Simulation summary

[r2SCAN] amorphous InGaZnO4 (cooled at 270 K/ps), H atom (neighbours Zn at 1.74 Å (which has 3 O), In at 1.91 Å (5 O); nearest O at 2.85 and 2.86 Å) at an O vacancy holding one H (charge 0; as H on metal; the missing O was bonded to 2 In and 2 Zn; nearest metals Zn at 1.9 Å, In at 2.0 Å, In at 2.5 Å, Zn at 2.8 Å and In at 3.5 Å) (remark: not checked against measurements; a learned potential made the glass; this form is never the stable one in HSE06): isotropic hyperfine constant A_iso of ¹H = 25.9 MHz, smallest-magnitude eigenvalue of the ¹H hyperfine matrix = 23.9 MHz, ¹H HFCC (intermediate-magnitude principal component) = 24.4 MHz, ¹H A-tensor principal value (largest by absolute value) = 29.5 MHz